First-principles data

formula	space group	system	theory	remark	result
tetragonal Pd-Ni-Au compound Pd3NiAu2	#123	at the lattice parameters of Pd3NiCu2	LDA (VWN)	-	DOS within ~0.2 eV of EF 0.952 states/eV per atom; spin polarisation near the Fermi level -14.02 %; max. atomic spin moment ms 0.415 μB
A15 Nb3Si	#223	biaxially strained by -0.75% in the (001) plane	OFR2	-	DOS within ~0.2 eV of EF 1.295 states/eV per atom; total energy per atom referenced to zero strain 1.979 meV per atom; mean in-plane stress σ∥ (positive = tensile) -2.595 GPa
rhombohedral Sc-Fe-Co compound Sc2FeCo3	#166	biaxially strained by +1.6% in the (0001) plane	DFT-PBEsol	-	DOS within ~0.2 eV of EF 1.122 states/eV per atom; spin polarisation near the Fermi level -22.82 %; max. atomic spin moment ms 2.024 μB; magnetocrystalline anisotropy energy (MAE, easy axis positive) -0.081 meV per atom; magnetocrystalline anisotropy energy density (positive for an easy axis) -0.976 MJ/m³; element-resolved orbital moment for the most magnetic element 0.041 μB
cubic Ag-Cu-Sn compound AgCu4Sn	#216	-	DFT-r2SCAN	-	DOS within ~0.2 eV of EF 0.378 states/eV per atom
orthorhombic Mo-Nb-Au compound MoNb6Au	#38	-	optB86b-vdW	-	DOS within ~0.2 eV of EF 0.856 states/eV per atom
tetragonal Co-Fe-Pt-Ni compound Co2FePtNi2	#99	-	DFT (LDA)	-	DOS within ~0.2 eV of EF 1.271 states/eV per atom; spin polarisation near the Fermi level -70.41 %; max. atomic spin moment ms 2.572 μB
orthorhombic Ca-La-Ir-Au compound CaLaIrAu	#38	-	DFT-PBEsol	-	DOS within ~0.2 eV of EF 0.499 states/eV per atom; Fermi velocity averaged over the Fermi surface 4.568 10⁵ m/s
Ga5N4P	R3m	-	SOGGA11	-	DOS within ~0.2 eV of EF 0.060 states/eV per atom
ZrTaNb6	Amm2	+1.2% shear strain between [001] and [010]	r2SCAN+SOC	-	DOS within ~0.2 eV of EF 1.433 states/eV per atom
Pb3HgS4	P4/mmm	-	optB88-vdW	-	DOS within ~0.2 eV of EF 0.088 states/eV per atom
hexagonal tin ditelluride (SnTe2)	#186	-	r2SCAN+rVV10	-	DOS within ~0.2 eV of EF 0.350 states/eV per atom
tetragonal Ba-In compound Ba5In	#123	-	DFT (LDA)	-	DOS within ~0.2 eV of EF 1.279 states/eV per atom
tetragonal Pd-Ni-Bi compound Pd6NiBi	#123	uniaxial ε_[001] = +2%, ε⊥ = 0	DFT-r2SCAN	-	DOS within ~0.2 eV of EF 1.015 states/eV per atom; spin polarisation near the Fermi level -52.33 %; max. atomic spin moment ms 1.193 μB
monoclinic W-Co-Rh compound WCo4Rh4	#8	-	DFT-r2SCAN	-	DOS within ~0.2 eV of EF 1.025 states/eV per atom; spin polarisation near the Fermi level -44.59 %; max. atomic spin moment ms 1.926 μB
tetragonal Cs-K-Tl-Pb compound CsKTl2Pb2	#99	-	TPSS	doubtful: the k-mesh, or the interpolation on it, may be too coarse	DOS within ~0.2 eV of EF 0.355 states/eV per atom
tetragonal Ag-Cr-Rh compound AgCrRh2	#123	at the lattice parameters of MgCrRh2	r2SCAN-L	-	DOS within ~0.2 eV of EF 1.032 states/eV per atom; Fermi velocity averaged over the Fermi surface 2.398 10⁵ m/s; spin polarisation near the Fermi level 24.34 %; max. atomic spin moment ms 2.028 μB